First-principles data

According to PBEsol, a substitutional Zn impurity at the In site (ZnIn) (10-fold site) in Ag<sub>4</sub>In<sub>5</sub> (C2/m) (1/15 substitution) has a lattice constant a of 10.60 Å, a lattice constant b of 3.313 Å, a lattice constant c of 11.43 Å, a mean distance from the doped site to its 10 nearest neighbours of 2.919 Å and a change in volume per atom of -2.165 %.
At the r2SCAN level, B<sub>5</sub>N<sub>2</sub>P<sub>2</sub>As (I-4m2) shows a lattice constant a of 3.007 Å and a lattice constant c of 21.31 Å.
At the r2SCAN level, SrAl<sub>2</sub>Se<sub>2</sub>Te<sub>2</sub> (Cccm) shows a lattice constant a of 6.517 Å, a lattice constant b of 11.63 Å and a lattice constant c of 11.39 Å.
At the r2SCAN level, Sc2Ti2Ir3 (C2/m) (remark: doubtful: a label or description may not fit the structure that was computed) shows a lattice constant a of 7.573 Å.
At the r2SCAN level, As substituting for Se (site 2 of 2) in ZnIn2S2Se2 (P1) (1 in 10) shows a lattice constant a of 5.615 Å, a lattice constant b of 5.646 Å, a lattice constant c of 6.882 Å, a mean distance from the doped site to its 3 nearest neighbours of 2.557 Å and a change in volume per atom of 0.258 %.
According to r2SCAN, Cu substituting for W in hexagonal WO3 (P6/mmm) (11.1% Cu) has a lattice constant a of 7.372 Å, a lattice constant c of 3.815 Å, a mean distance from the doped site to its 6 nearest neighbours of 1.908 Å and a change in volume per atom of 0.177 %.
At the r2SCAN level, a substitutional Sn impurity at the In site (SnIn) (site 2 of 2) in In<sub>2</sub>Ga<sub>6</sub>AsSb<sub>7</sub> (P1) (1/6 substitution) shows a lattice constant a of 4.381 Å, a lattice constant b of 4.381 Å, a lattice constant c of 28.80 Å, a mean distance from the doped site to its 4 nearest neighbours of 2.810 Å and a change in volume per atom of 0.598 %.
At the r2SCAN level, L12 FePt3 (Pm-3m) (remark: not the ground state) shows a lattice constant a of 3.890 Å. When it is measured, a = 3.866 Å (isoferroplatinum).
According to r2SCAN, WMoIrRh (Pmmm) has a lattice constant a of 3.880 Å, a lattice constant b of 3.891 Å and a lattice constant c of 3.891 Å.
At the PBEsol level, a substitutional O impurity at the N site (ON) in uranium nitride chloride (P4/nmm) (1/8 substitution) shows a lattice constant a of 3.826 Å, a lattice constant c of 6.938 Å, a mean distance from the doped site to its 4 nearest neighbours of 2.276 Å and a change in volume per atom of 0.150 %.
At the r2SCAN level, O substituting for N (site 3 of 4) in InAl2N2P (Cm) (1 in 12) shows a lattice constant a of 12.78 Å, a lattice constant b of 3.502 Å, a lattice constant c of 8.288 Å, a mean distance from the doped site to its 4 nearest neighbours of 2.118 Å and a change in volume per atom of 0.840 %.
According to r2SCAN, InGa<sub>2</sub>AlSb<sub>4</sub> (P-4m2) has a lattice constant a of 4.418 Å and a lattice constant c of 12.51 Å.
According to r2SCAN+D3(BJ), a substitutional Te impurity at the S site (TeS) (site 3 of 5) in Hf<sub>2</sub>Sn<sub>2</sub>S<sub>5</sub>Se<sub>3</sub> (Pm) (with 20% tellurium) has a lattice constant a of 6.462 Å, a lattice constant b of 3.744 Å, a lattice constant c of 12.45 Å, a mean distance from the doped site to its 3 nearest neighbours of 2.880 Å and a change in volume per atom of 4.190 %.
At the PBEsol level, MnRh<sub>3</sub>Ga<sub>2</sub> (P-3m1) shows a lattice constant a of 4.226 Å, a lattice constant c of 5.188 Å, a density of 10.41 g/cm³, a mean distance to the nearest neighbour of 2.565 Å and a shortest distance between two atoms of 2.550 Å.
According to PBEsol, substitutional Ti (TiCo) in hcp cobalt (P6<sub>3</sub>/mmc) (with 6.25% titanium) (remark: doubtful) has a lattice constant a of 2.470 Å, a lattice constant c of 3.998 Å, a mean distance from the doped site to its 12 nearest neighbours of 2.503 Å and a change in volume per atom of 1.884 %.
At the r2SCAN level, Sc8C5 (C2/m) shows a lattice constant a of 11.13 Å, a lattice constant b of 6.609 Å and a lattice constant c of 7.956 Å.
At the PBEsol level, La3Pt8Zn (Cm) shows a lattice constant a of 9.406 Å, a lattice constant b of 5.431 Å and a lattice constant c of 9.378 Å.
According to r2SCAN, Sr substituting for Rb in RbNa2Au3Bi2 (R-3m) (1 in 4) (remark: doubtful: the k-mesh, or the interpolation on it, may be too coarse) has a lattice constant a of 5.852 Å, a lattice constant c of 22.60 Å, a mean distance from the doped site to its 18 nearest neighbours of 3.954 Å and a change in volume per atom of -4.199 %.
At the r2SCAN level, a substitutional B impurity at the C site (BC) (next to 6 Ti) in Ti<sub>3</sub>TaC<sub>2</sub>As<sub>2</sub> (P3m1) (1/8 substitution) shows a lattice constant a of 3.261 Å, a lattice constant c of 11.84 Å, a mean distance from the doped site to its 6 nearest neighbours of 2.235 Å and a change in volume per atom of 0.752 %.
At the r2SCAN level, a substitutional Nb impurity at the Zr site (NbZr) (site 3 of 3) in HfZr<sub>5</sub>N<sub>5</sub> (P-1) (1/15 substitution) shows a lattice constant a of 4.578 Å, a lattice constant b of 5.605 Å, a lattice constant c of 6.432 Å, a mean distance from the doped site to its 5 nearest neighbours of 2.273 Å and a change in volume per atom of -0.732 %.
At the r2SCAN level, strontium stannate (Imma) shows a lattice constant a of 5.727 Å, a lattice constant b of 8.064 Å and a lattice constant c of 5.774 Å.
According to r2SCAN, Sn substituting for Ca in scheelite-type CaMoO4 (I41/a) (1 in 4) has a lattice constant a of 5.264 Å, a lattice constant c of 11.47 Å, a mean distance from the doped site to its 8 nearest neighbours of 2.513 Å and a change in volume per atom of 2.230 %.
At the r2SCAN+D3(BJ) level, In<sub>3</sub>GaTe<sub>2</sub>Se<sub>2</sub> (P3m1) shows a lattice constant a of 4.110 Å and a lattice constant c of 34.15 Å.
At the r2SCAN level, a substitutional In impurity at the Sc site (InSc) (8-fold site) in Sc<sub>5</sub>Sb<sub>3</sub>S (P6<sub>3</sub>/mcm) (with 10% indium) shows a lattice constant a of 8.548 Å, a lattice constant c of 6.189 Å, a mean distance from the doped site to its 8 nearest neighbours of 3.124 Å and a change in volume per atom of 2.191 %.
At the HSE06 level, Bi<sub>2</sub>Si<sub>3</sub>O<sub>9</sub> (P6<sub>3</sub>/m) shows a lattice constant a of 6.870 Å and a lattice constant c of 9.618 Å.
At the PBEsol level, PbCd<sub>2</sub>Hg<sub>2</sub>Se<sub>5</sub> (P1) shows a lattice constant a of 4.360 Å, a lattice constant b of 6.172 Å and a lattice constant c of 11.82 Å.
At the r2SCAN level, As substituting for Se in stannite Cu2CdSnSe4 (I-42m) (1 in 16) shows a lattice constant a of 5.830 Å, a lattice constant c of 11.53 Å, a mean distance from the doped site to its 4 nearest neighbours of 2.467 Å and a change in volume per atom of -0.247 %.
According to r2SCAN, NiBi<sub>2</sub>O<sub>6</sub> (P4<sub>2</sub>/mnm) has a lattice constant a of 4.816 Å and a lattice constant c of 9.735 Å.
At the PBEsol level, a substitutional Cu impurity at the Ti site (CuTi) in c-titanium disulfide (with 25% copper) shows a lattice constant a of 9.586 Å, a mean distance from the doped site to its 6 nearest neighbours of 2.381 Å and a change in volume per atom of -0.969 %.
According to r2SCAN+D3(BJ), ZrSnTe<sub>4</sub> (P2/m) has a lattice constant a of 6.680 Å, a lattice constant b of 3.980 Å, a lattice constant c of 7.300 Å, a density of 6.164 g/cm³, a mean distance to the nearest neighbour of 2.913 Å and a β of the conventional cell of 90.32 °.
At the r2SCAN level, a substitutional B impurity at the N site (BN) (site 2 of 5) in Zr<sub>3</sub>Ti<sub>5</sub>N<sub>8</sub> (F222) (1/16 substitution) shows a lattice constant a of 6.236 Å, a lattice constant b of 6.236 Å, a lattice constant c of 17.58 Å, a mean distance from the doped site to its 6 nearest neighbours of 2.186 Å and a change in volume per atom of 1.070 %.
According to r2SCAN, Sc<sub>2</sub>RhZn (Fm-3m) has a lattice constant a of 6.536 Å.